Computed values

GGA-PBE gives Ti3Ag [Pm-3m, no. 221] a density of states at the Fermi level of 2.212 states/eV per atom and a mean Fermi velocity of 1.515 10⁵ m/s. LDA gives a nanosheet of TaMoSe4 [Cm, no. 8] (2 monolayers) a density of states within about 0.2 eV of the Fermi level of 0.603 states/eV per atom.